First-principles data

| Formula | Theory | Remark | Thermodynamic threshold (T = 0 K) [eV] |
|---|---|---|---|
| the gas-phase dissociative electron attachment e⁻ + BCl3(PMe3) → BCl2(PMe3) + Cl⁻ | PBE0-D3(BJ)//ωB97X-D3(BJ) | not checked against measurements | 1.05 |